Within r²SCAN, an O atom (bonded to 1 In and 2 Ga; 3.90 Å from the defect) at an O vacancy holding two H (charge +2; as one H on metal and a hydroxyl; the missing O was bonded to 3 In and 1 Zn; nearest metals In at 2.0 Å, In at 2.3 Å, In at 2.4 Å, Zn at 2.4 Å and Zn at 3.0 Å) in InGaZnO$_{4}$ in the amorphous phase (remark: not checked against measurements; a learned potential made the glass; without the cell's charged background, about 0.2 eV higher per unit of positive charge; with the core hole its sign may differ) is found to have an initial-state ΔBE(O 1s) vs. the O mean in the defect-free film of 0.25 eV and an O 1s BE shift (initial state only, same atom, defective minus pristine) of 0.06 eV.